First-principles data

Calculations on Cr2ZnC [R-3m] with MACE-MPA-0 (machine-learned potential) (remark: without LO-TO splitting) yield a top zone-centre optical mode of 532 1/cm.

With DFT (LDA), we obtain for Ca2Pd3Zn [R-3m] a density of states within about 0.4 eV of the Fermi energy of 0.344 states/eV per atom.